Task: estimate the MACE-MPA-0 (machine-learned potential) result for the (11-20) surface plane of hexagonal TlY2RbS4 (P-6m2) (slab thickness = 6.0 Å).
Answer: surface energy 0.7 J/m²

Q: What does AM05 give for the (110) surface plane of monoclinic Fe2La2P2N (C2/m) (slab thickness = 3.5 Å) (remark: doubtful: it includes the strain energy of another functional's geometry)?
A: The surface energy is 1.5 J/m².

Task: estimate the Stillinger-Weber (force field) result for the (001) surface plane of tetragonal cadmium(II) selenide (P4_2/mnm) (slab thickness = 10.8 Å).
Answer: surface energy 0.7 J/m²

Q: What does r2SCAN meta-GGA give for the (010) surface plane of monoclinic Ba2CN2I2 (C2/m) (slab thickness = 4.7 Å)?
A: The surface energy is 0.3 J/m².

Task: estimate the vdW-DF2 result for the (001) surface plane of tetragonal NbTi8 (I4/mmm) (slab thickness = 8.0 Å) (remark: doubtful: it includes the strain energy of another functional's geometry).
Answer: surface energy 1.5 J/m²

Task: estimate the r2SCAN meta-GGA result for the (110) surface plane of tetragonal Cu2Au (I4/mmm) (slab thickness = 4.3 Å).
Answer: surface energy 1.2 J/m²

Q: What does DFT (PBEsol) give for the (10-11) surface plane of rhombohedral In2Li3 (R-3m) (slab thickness = 3.9 Å)?
A: The surface energy is 0.8 J/m².

Q: What does HSE12s give for the (001) surface plane of orthorhombic NiRuSi (Pnma) (slab thickness = 10.4 Å) (remark: doubtful: it includes the strain energy of another functional's geometry)?
A: The surface energy is 2.7 J/m².

Task: estimate the DFT (PBEsol) result for the (11-20) surface plane of hexagonal SnCuZr (P-6m2) (slab thickness = 8.8 Å).
Answer: surface energy 1.6 J/m²

Q: What does HSE06 hybrid DFT give for the (11-20) surface plane of hexagonal perovskite rubidium cobalt trichloride (P6_3/mmc) (slab thickness = 6.9 Å) (remark: doubtful: the reference from which the result counts may be unsound)?
A: The surface energy is 0.1 J/m².

Q: What does HSE06 hybrid DFT give for the (100) surface plane of tetragonal SnPd3 (I4/mmm) (slab thickness = 8.1 Å) (remark: doubtful: it includes the strain energy of another functional's geometry)?
A: The surface energy is 1.3 J/m².

Task: estimate the r2SCAN meta-GGA result for the (110) surface plane of cubic Ga2MgCa (Fm-3m) (slab thickness = 9.8 Å).
Answer: surface energy 0.7 J/m²

Q: What does DFT (PBEsol) give for the (11-20) surface of CoPbO6At (P312) (7.8 Å film) (remark: doubtful: the cell isn't fully relaxed)?
A: The surface energy is 0.6 J/m².

Task: estimate the r2SCAN meta-GGA result for the (111) surface of Mn3Pt (Pm-3m) (6.2 Å film) (remark: doubtful: it includes the strain energy of another functional's geometry).
Answer: surface energy 1.4 J/m²

Q: What does r2SCAN+rVV10 give for the (110) surface plane of tetragonal ordered Mg0.5Zn0.5Te (I-42d) (slab thickness = 20.0 Å)?
A: The surface energy is 0.5 J/m².

Q: What does HSE06 hybrid DFT give for the (101) surface plane of tetragonal pentavanadium trisilicide (I4/mcm) (slab thickness = 6.3 Å) (remark: doubtful: it includes the strain energy of another functional's geometry)?
A: The surface energy is 2.5 J/m².

Task: estimate the HSE06 hybrid DFT result for the (110) surface plane of tetragonal Sn5GaMg4 (P4/mmm) (slab thickness = 9.4 Å) (remark: doubtful: it includes the strain energy of another functional's geometry).
Answer: surface energy 0.4 J/m²

Task: estimate the DFT (PBEsol) result for the (010) surface plane of monoclinic InCuY4 (P2_1/m) (slab thickness = 10.4 Å).
Answer: surface energy 1.2 J/m²

Q: What does DFT (PBEsol) give for the (100) surface plane of orthorhombic VTi2O6 (Pnnm) (slab thickness = 9.3 Å)?
A: The surface energy is 0.8 J/m².

Q: What does SOGGA give for the (010) surface of CaBi2O4 (Fdd2) (8.9 Å film) (remark: doubtful: it includes the strain energy of another functional's geometry)?
A: The surface energy is 0.5 J/m².

Task: estimate the HSE06 hybrid DFT result for the (100) surface plane of tetragonal Pt2CoW (I4/mmm) (slab thickness = 3.8 Å) (remark: doubtful: it includes the strain energy of another functional's geometry).
Answer: surface energy 2.1 J/m²

Q: What does MACE-MPA-0 (machine-learned potential) give for the (110) surface plane of tetragonal AuRhMg2 (P4/mmm) (slab thickness = 9.1 Å)?
A: The surface energy is 1.1 J/m².

Task: estimate the BEEF-vdW result for the (110) surface plane of tetragonal Ga4Co5Mn (P4/mmm) (slab thickness = 8.0 Å) (remark: doubtful: it includes the strain energy of another functional's geometry).
Answer: surface energy 1.6 J/m²

Task: estimate the vdW-DF2 result for the (010) surface plane of monoclinic Ga2Ni4Y2Sr (C2/m) (slab thickness = 8.1 Å) (remark: doubtful: it includes the strain energy of another functional's geometry).
Answer: surface energy 1.0 J/m²

Task: estimate the r2SCAN meta-GGA result for the (100) surface plane of tetragonal Cu3Ag5 (I4mm) (slab thickness = 5.9 Å).
Answer: surface energy 1.2 J/m²

Task: estimate the HSE06 hybrid DFT result for the (100) surface plane of monoclinic HgBa2AsSb (P2_1/m) (slab thickness = 15.3 Å).
Answer: surface energy 0.3 J/m²

Q: What does HSE06 hybrid DFT give for the (110) surface of Nb2W2Mo (Fmm2) (5.2 Å film) (remark: doubtful: it includes the strain energy of another functional's geometry)?
A: The surface energy is 3.3 J/m².

Q: What does MACE-MPA-0 (machine-learned potential) give for the (110) surface plane of B2 TcV (slab thickness = 10.6 Å)?
A: The surface energy is 2.8 J/m².

Task: estimate the DFT (PBEsol) result for the (110) surface plane of cubic ReNaF6 (Fm-3m) (slab thickness = 8.9 Å).
Answer: surface energy 0.1 J/m²

Task: estimate the r2SCAN+SOC result for the (100) surface plane of tetragonal Rh3BSn (I4/mcm) (slab thickness = 11.4 Å) (remark: doubtful: it includes the strain energy of another functional's geometry).
Answer: surface energy 1.7 J/m²

Q: What does HSE06 hybrid DFT give for the (11-20) surface plane of rhombohedral B4PAsSb2 (R3m) (slab thickness = 8.7 Å) (remark: doubtful: it includes the strain energy of another functional's geometry)?
A: The surface energy is 1.3 J/m².

Task: estimate the bond-order (force field) result for the (010) surface of Cd3Se2Te (Fdd2) (19.8 Å film).
Answer: surface energy 0.7 J/m²